First-principles data

[DD-PBE0 on HSE06 geometries] periclase (magnesium monoxide), substitutional Ni on the Mg site, charge 0, spin 1, about Oh symmetry: net spin on all the Mg atoms = 0.01 electrons, net spin on all the Ni atoms = 1.76 electrons, net spin on all the O atoms = 0.23 electrons
[rev-vdW-DF2] amorphous SiO2 with 4.1 OH per nm², band of the antisymmetric Si-O stretch of O bonded to two Si (mixed with the O-C stretch of CH3 bonded to O; one mode per cell) at the reacting site after the step O-H* + Si(nPr)(OMe)3 → O-Si(OMe)3* + C3H8, 1.5 nm² cell (remark: one small patch, and a learned potential made the glass; the product may have lower forms): mean length of the stretching bonds = 1.629 Å
[r2SCAN] TiB2 (P6/mmm), cleavage on the (0001) plane, AlB2-type structure, cut between atomic planes 1.61 Å apart, with Ti outermost on one side and B on the other (remark: r2SCAN probably overstates the clean faces' magnetism): rigid separation energy (at a rigid opening of 0.15 Å) = 0.214 J/m², rigid separation energy (at a rigid opening of 0.3 Å) = 0.739 J/m², rigid separation energy (at a rigid opening of 0.45 Å) = 1.440 J/m², rigid separation energy (at a rigid opening of 0.6 Å) = 2.224 J/m², rigid separation energy (at a rigid opening of 0.66 Å) = 2.546 J/m², rigid separation energy (at a rigid opening of 0.8 Å) = 3.293 J/m²
[r2SCAN+rVV10] As2Se3 in non-crystalline form, one He atom, at one supercell's bottleneck, with a closest He–As contact of 2.77 Å and its centre 2.47 Å from the nearest atom of the empty host (remark: a learned potential made the glass): length of the hop over the barrier = 6.0 Å, largest net move of an atom of the glass in the hop over the barrier = 0.3 Å, barrier of that single hop from its shallower side (at coarser settings) = 0.08 eV, barrier of that single hop from its deeper side (at coarser settings) = 0.28 eV
[HSE06 ΔSCF on r2SCAN geometries] wurtzite gallium mononitride (P63mc, hexagonal), native N interstitial next to substitutional B on the Ga site, charge +3, atom: B with 3 N at 1.45 to 1.47 Å, part of the defect (remark: such values missed their lab check, which had only other elements): core-level B 1s binding-energy shift (relative to B on Ga's site at charge 0) = 1.05 eV
[r2SCAN+rVV10] XeF2 adsorbed at the bare (010) face of β-Ga2O3, adsorbed without dissociation, 0.73/nm² (remark: the surface is metastable, as it has a lower form; at best metastable, as a reacted form is lower in r2SCAN+rVV10): net Bader charge on the adsorbate = 0.02 e, vacuum level shift on adsorption = -0.54 eV
[r2SCAN+rVV10] bilayer of GaSe-type GaInS2 (S-In-Ga-S from the bottom) on GaSe-type GaInS2 (S-Ga-In-S from the bottom) in AbbA AbbA stacking, atomic planes listed from the bottom, A/B/C for anions and a/b/c for cations (remark: not checked against measurements): energy relative to AbbA BccB stacking = 68.34 meV per unit cell, interlayer spacing between the facing atomic planes = 3.722 Å
[RPBE + defect scattering theory] Ni2Al3 (P-3m1, trigonal), Ni vacancy next to interstitial Ti, in a hole beside the vacant site (remark: not checked against measurements): residual resistivity in the dilute limit (averaged over directions) = 35.1 μΩ cm per at.%
[HSE06 on r2SCAN geometries] a-SiO2 with one OH per six Si and one extra Co atom, charge q = -1, E_F − E_VBM = E_g/2, mean of the per-cell minimum-energy sites (remark: not checked against measurements; the glass is a bond-switching model): solution energy (against a free Co atom) = 0.34 eV
[r2SCAN] aluminium antimonide (AlSb) (F-43m, cubic), sheared along [1-10] on (111), cell otherwise free to relax: volume change (at 1.4% shear strain) = 0.0 %, volume change (at 3.5% shear strain) = 0.0 %, volume change (at 7% shear strain) = -0.1 %, volume change (at 10.5% shear strain) = -0.3 %, volume change (at 14% shear strain) = -0.5 %, volume change (at 17.5% shear strain) = -0.9 %
[r2SCAN] intergranular diffusion of Co along the Σ5 (310)[001] symmetrical tilt boundary in fcc Rh (remark: this method missed its lab check; may depend on the cell's width): activation energy including any defect formation (along [001]) = 1.90 eV, activation energy including any defect formation (along [1-30]) = 1.49 eV, activation energy in the easiest direction minus the bulk's = -1.95 eV, activation energy in the easiest direction minus the bulk's, plus the segregation energy = -2.08 eV
[r2SCAN] amorphous GaZnO_x (Ga/Zn = 1/1), O atom (bonded to 2 Ga and 1 Zn; 3.11 Å from the defect) at an O vacancy (charge +2; the missing O was bonded to 2 Ga and 1 Zn; nearest metals Ga at 3.0 Å, Zn at 3.0 Å, Ga at 3.0 Å, Ga at 3.0 Å and Ga at 3.7 Å) (remark: not checked against measurements; a learned potential made the glass; includes a lasting rearrangement of the glass; without the cell's charged background, about 0.2 eV higher per unit of positive charge; with the core hole its sign may differ): initial-state O 1s binding-energy shift (relative to its element's mean in the defect-free film) = 0.07 eV, initial-state O 1s binding-energy shift (relative to the same atom without the defect) = -0.04 eV